{"compound": "WMo2N3", "space_group": "P-3m1", "method": "PBE", "D(E) averaged from about 0.4 eV below to about 0.4 eV above E_F [states/eV per atom]": 0.476}